DFT results

1. rutile stannic oxide, Sb-Al pair (SbSn–AlSn), charge +1, spin 1/2, about C1 symmetry, nucleus: Sn with 6 O at 2.06 to 2.11 Å, 3.67 Å from the atom with the most spin: r2SCAN on HSE06 geometries (remark: the isotropic part lacks core polarization) isotropic ¹¹⁹Sn hyperfine coupling a 34.1 MHz, axial ¹¹⁹Sn hyperfine coupling b (A∥ = a + 2b) -0.45 MHz